First-principles data

[DFT-r2SCAN] SrNiIrAl5 (space group Imm2): ε_2^inter(3 eV) = 9.8, ε_2^inter(5 eV) = 7.3
[DFT-r2SCAN] ordered Sr0.5Ca0.5GaAl (space group P-3m1, no. 164): per-atom electron population of the occupied Ga(4s) states = 1.1, E_F-referenced center of mass of the occupied Ga 4s partial DOS = -6.62 eV, per-atom electron population of the occupied Ga(4p) states = 2.8, E_F-referenced center of mass of the occupied Ga 4p partial DOS = -2.08 eV, per-atom electron population of the occupied Al(3p) states = 2.5, E_F-referenced center of mass of the occupied Al 3p partial DOS = -2.36 eV
[r²SCAN+U] PuTiF7 (plutonium titanium fluoride) (space group P2_1, no. 4): magnetization = 0.42 T
[DFT-r2SCAN] Mn-Pt-In compound Mn3Pt12In (space group P4/mmm, no. 123): EFG V_zz (In) = 1.55 ×10²¹ V/m², EFG asymmetry (In) = 0.00, unsigned quadrupole coupling constant (QCC) of In = 28.8 MHz, position of the highest-frequency peak in the indium NQR spectrum = 4.81 MHz